Computed values

compound, system, functional, remark, lowest-energy charge state when the Fermi level lies at the valence band edge of bixbyite In₂O₃ [e], most stable charge state for EF at the bixbyite In₂O₃ CBM [e]
O at an interstitial site near the interface between (001)-oriented bixbyite In₂O₃ and an amorphous Al₂O₃ overlayer, "distance to interface 1 = 5.0 Å, in a-Al₂O₃, local coordination 2 Al + 1 O at q = 0, 3 Al at q = -2", HISS, one site in one model; shallow levels aren't counted; its depth differs with its charge, 0.00, -2